Simulation summary

Within PET-OMat-S (machine-learned potential), cubic SnNiCo in F-43m (remark: not the ground state) is found to have a G_VRH of 24.58 GPa, a Young's modulus E in the Hill approximation of 68.96 GPa, a C11 of 149.0 GPa, a C12 of 103.2 GPa, a C44 of 25.76 GPa and a Poisson's ratio (Voigt–Reuss–Hill average) of 0.403.
rhombohedral Sc8AsP3Te4 in R-3m was studied in PET-OMAD-S (machine-learned potential), where its G_VRH equals 57.13 GPa, its Young's modulus E in the Hill approximation equals 139.7 GPa, its C11 equals 157.5 GPa, its C12 equals 38.55 GPa, its C13 equals 53.03 GPa and its C33 equals 150.8 GPa.
tetragonal CoMo8 in I4/mmm was studied in SevenNet-0 (machine-learned potential), where its G_VRH equals 23.91 GPa, its Young's modulus E in the Hill approximation equals 69.50 GPa, its C11 equals 295.8 GPa, its C12 equals 222.5 GPa, its C13 equals 222.0 GPa and its C33 equals 305.2 GPa.
Within SevenNet-l3i5 (machine-learned potential), rhombohedral NdNaO2 in R-3m is found to have a G_VRH of 39.18 GPa, a Young's modulus E in the Hill approximation of 99.70 GPa, a C11 of 186.2 GPa, a C12 of 63.17 GPa, a C13 of 31.48 GPa and a C33 of 88.30 GPa.
orthorhombic HfCuScSe4 in Imma was studied in MACE-MPA-0+D3(BJ) (machine-learned potential), where its G_VRH equals 21.13 GPa, its Young's modulus E in the Hill approximation equals 57.62 GPa, its Poisson's ratio (Voigt–Reuss–Hill average) equals 0.363, its polycrystalline longitudinal sound velocity equals 3.938 km/s, its S-wave velocity of the polycrystalline material equals 1.824 km/s and its Debye temperature (elastic) equals 216.6 K.
Within MACE-MPA-0 (machine-learned potential), MnFePtNi5 in Amm2 is found to have a G_VRH of 99.10 GPa, a Young's modulus E in the Hill approximation of 255.7 GPa, a Poisson's ratio (Voigt–Reuss–Hill average) of 0.290, a polycrystalline longitudinal sound velocity of 5.683 km/s, a S-wave velocity of the polycrystalline material of 3.090 km/s and a Debye temperature (elastic) of 448.4 K.
rhombohedral GaInSc5N7 in R3m was studied in PET-OMat-S (machine-learned potential), where its G_VRH equals 119.0 GPa, its Young's modulus E in the Hill approximation equals 295.5 GPa, its C11 equals 369.9 GPa, its C12 equals 117.5 GPa, its C13 equals 87.94 GPa and its C33 equals 386.0 GPa.
Within MACE-MPA-0+D3(BJ) (machine-learned potential), Cu2TeBr6 in R-3 is found to have a G_VRH of 8.27 GPa, a Young's modulus E in the Hill approximation of 21.58 GPa, a C11 of 42.73 GPa, a C12 of 16.31 GPa, a C13 of 7.98 GPa and a C33 of 25.11 GPa.